Simulation summary

* the gas-phase reaction RuCp2 + SiH(OSiH3)3 → RuHCp + Si(OSiH3)3(cyclo[CHCHCHCHCH]), second reactant: a molecular model of a hydride; surface modeled: silica: ωB97X-D3(BJ) Ru-C distance (reacting bond in the first reactant) 2.17 Å, Ru-C Mayer bond order (reacting bond in the first reactant) 2.44, Hirshfeld charge on the Ru in the first reactant 0.30 e, Si-H distance (reacting bond in the second reactant) 1.47 Å, Si-H Mayer bond order (reacting bond in the second reactant) 0.97, Hirshfeld charge on the Si at the reaction site in the second reactant 0.56 e
* aqueous-phase silicon–oxygen bond scission by H3PO4 in silicon oxynitride modeled as the Si(NH2)(OH)2-OSiH3 cluster, 3 additional explicit water molecules, 1 M etchant, associative mechanism: ωB97M-V/SMD//B3LYP-D4 (remark: this method missed its lab check; probably overstates the barrier, as another protonated group would leave first) gas-phase electronic part of the Gibbs energy barrier at 25 °C 95.7 kJ/mol, continuum solvation part of the Gibbs energy barrier at 25 °C -25.1 kJ/mol, zero-point part of the Gibbs energy barrier at 25 °C -3.6 kJ/mol, thermal enthalpy part of the Gibbs energy barrier at 25 °C -0.4 kJ/mol, entropic (-TΔS) part of the Gibbs energy barrier at 25 °C 0.8 kJ/mol